Ni4ZnIn (C2/m) by r2SCAN meta-GGA -> interband ε2 at 3 eV 8.3, interband ε2 at 5 eV 9.8
PdSnTe (Pca21) by r2SCAN meta-GGA -> interband ε2 at 0.5 eV 14, interband ε2 at 0.75 eV 25, interband ε2 at 1 eV 29, interband ε2 at 1.25 eV 30, interband ε2 at 1.5 eV 34, interband ε2 at 2 eV 32
LaRuSi (P4/nmm) by r2SCAN meta-GGA -> interband ε2 at 0.5 eV 19, interband ε2 at 0.75 eV 18, interband ε2 at 1 eV 26, interband ε2 at 1.25 eV 17, interband ε2 at 1.5 eV 14, interband ε2 at 2 eV 18
Pt2In2Ga (Immm) by r2SCAN meta-GGA -> interband ε2 at 0.5 eV 40, interband ε2 at 0.75 eV 20, interband ε2 at 1 eV 12, interband ε2 at 1.25 eV 13, interband ε2 at 1.5 eV 14, interband ε2 at 2 eV 13
Zr6NbZn (Fmmm) by r2SCAN meta-GGA -> interband ε2 at 0.5 eV 119, interband ε2 at 0.75 eV 74, interband ε2 at 1 eV 56, interband ε2 at 1.25 eV 39, interband ε2 at 1.5 eV 31, interband ε2 at 2 eV 22
Ta2Pd9Au (P4/mmm) by r2SCAN meta-GGA -> interband ε2 at 0.5 eV 21, interband ε2 at 0.75 eV 18, interband ε2 at 1 eV 37, interband ε2 at 1.25 eV 37, interband ε2 at 1.5 eV 36, interband ε2 at 2 eV 41
LaYRh2 (P4/mmm) by r2SCAN meta-GGA -> interband ε2 at 3 eV 13, interband ε2 at 5 eV 8.7
Mg3Ga2 (P4/mbm) by r2SCAN meta-GGA -> interband ε2 at 0.5 eV 71, interband ε2 at 0.75 eV 39, interband ε2 at 1 eV 25, interband ε2 at 1.25 eV 48, interband ε2 at 1.5 eV 43, interband ε2 at 2 eV 24
Ca2Ni4InGe3 (P-4m2) by r2SCAN meta-GGA -> interband ε2 at 3 eV 7.4, interband ε2 at 5 eV 6.8
Ca2LaGaO (P4/mmm) by r2SCAN meta-GGA -> interband ε2 at 0.5 eV 22, interband ε2 at 0.75 eV 20, interband ε2 at 1 eV 16, interband ε2 at 1.25 eV 15, interband ε2 at 1.5 eV 18, interband ε2 at 2 eV 15
Rh2TaGa (I4/mmm) by r2SCAN meta-GGA -> interband ε2 at 3 eV 23, interband ε2 at 5 eV 16
Sr3Sn2Ge2 (Immm) by r2SCAN meta-GGA -> interband ε2 at 0.5 eV 23, interband ε2 at 0.75 eV 26, interband ε2 at 1 eV 17, interband ε2 at 1.25 eV 8.9, interband ε2 at 1.5 eV 8.0, interband ε2 at 2 eV 8.2
Mg5Pd3 (P-62m) by r2SCAN meta-GGA -> interband ε2 at 3 eV 8.6, interband ε2 at 5 eV 4.1
SrNiAs2 (Cmcm) by r2SCAN meta-GGA -> interband ε2 at 3 eV 8.3, interband ε2 at 5 eV 7.6
Y4Ni2InGe4 (C2/m) by r2SCAN meta-GGA -> interband ε2 at 3 eV 15, interband ε2 at 5 eV 8.6
YNi2Al10 (Cmcm) by r2SCAN meta-GGA -> interband ε2 at 0.5 eV 138, interband ε2 at 0.75 eV 87, interband ε2 at 1 eV 62, interband ε2 at 1.25 eV 50, interband ε2 at 1.5 eV 41, interband ε2 at 2 eV 29